compound & symmetry & case & theory & result \\
\hline
BaCu$_{2}$In (11$\bar{2}$0) surface & R$\bar{3}$m, no. 166 & thickness t = 6.7 Å & r²SCAN & E$_{surf}$ 0.82 J/m2 \\
Cu$_{7}$BiO$_{12}$ & Im$\bar{3}$, no. 204 & neutral vacant Cu site (6-fold site), calculated in a cell of 40 atoms & GGA-PBEsol & density of states N(E) averaged over approximately E$_{F}$ ± 0.4 eV 0.599 states/eV per atom \\
Hf$_{4}$CN$_{3}$ (10$\bar{1}$0) surface & P$\bar{3}$m1, no. 164 & thickness t = 10.9 Å & vdW-DF2 & workfunction 3.98 eV \\
Cd$_{3}$ZnSe$_{2}$Te$_{2}$ & Amm2, no. 38 & - & HSE & a-axis lattice constant 4.400 Å; unit cell dimension b 8.877 Å; lattice constant c 12.49 Å \\